First-principles data

In2GaAl2Sb5 in #160, pressure: 1 GPa | r²SCAN | lowest optical phonon at the zone centre (negative if imaginary) 28.66 cm⁻¹
CaTaO3 in #161 | MACE-MPA-0 (machine-learned potential) | lowest optical phonon at the zone centre (negative if imaginary) 126.0 cm⁻¹
AlTeSe in P1 | GGA-PBEsol | lowest optical phonon at the zone centre (negative if imaginary) 57.66 cm⁻¹
PbSe2 in I4/mcm, -1.5% uniaxial strain along [100] | GGA-PBEsol | lowest optical phonon at the zone centre (negative if imaginary) -48.33 cm⁻¹
BaAg2Si2 in #139, -1% equibiaxial strain in (110) | PET-OMat-S (machine-learned potential) | lowest optical phonon at the zone centre (negative if imaginary) 68.14 cm⁻¹
CdHgSe2 in #160 | GGA-PBEsol | lowest optical phonon at the zone centre (negative if imaginary) 26.20 cm⁻¹ | lattice thermal conductivity across the c axis at 300 K 2.043 W/(m K)
CrGe2 in #139 | GGA-PBEsol | lowest optical phonon at the zone centre (negative if imaginary) 194.7 cm⁻¹
Si2CN4 in #41 | HISS | lowest optical phonon at the zone centre (negative if imaginary) 108.6 cm⁻¹